Simulation summary

IrF6* + Si* → IrF5* + SiF* on Ir(211) predosed to 3.7 Si per nm², 1.09 nm² cell | harmonic transition-state theory on RPBE//rev-vdW-DF2 (remark: it may split as it lands; only an estimate, as no saddle converged; may be too fast, as any rise to the separated fragments isn't counted) | log10 of the forward rate constant in s⁻¹ at 200 °C, per site at unit coverages: 7.3 | log10 of the forward rate constant in s⁻¹ at 300 °C, per site at unit coverages: 8.2 | log10 of the forward rate constant in s⁻¹ at 400 °C, per site at unit coverages: 8.8
the reaction N2O* → N2* + O* on Ru(0001) precovered with 3.1 Me-amd per nm², 1.59 nm² cell, Me-amd: N,N'-dimethylacetamidinate | harmonic transition-state theory on RPBE//rev-vdW-DF2 (remark: the saddle has no imaginary mode on a rigid slab; the saddle is mainly another motion than the bond's breaking; the reactant is unbound in this method, so this means little) | log10 of the rate constant of the forward reaction in s⁻¹ at 200 °C: 12.9 | log10 of the rate constant of the forward reaction in s⁻¹ at 300 °C: 12.9 | log10 of the rate constant of the forward reaction in s⁻¹ at 400 °C: 12.9
reaction Rh(CH2CHCHCH2)(Cp)* → Rh(CH2CHCHCH2)* + (Cp)* on Rh(111) precovered with 10.2 O per nm², 1.57 nm² cell | harmonic transition-state theory on RPBE//rev-vdW-DF2 (remark: an adsorbate's ring lies on the surface, and has nearly left its metal; the saddle has no imaginary mode on a rigid slab; may be too fast, as any rise to the separated fragments isn't counted; the reactant is unbound in this method, so this means little) | log10 of the rate constant of the forward reaction in s⁻¹ at 200 °C: 13.0 | log10 of the rate constant of the forward reaction in s⁻¹ at 300 °C: 13.1 | log10 of the rate constant of the forward reaction in s⁻¹ at 400 °C: 13.1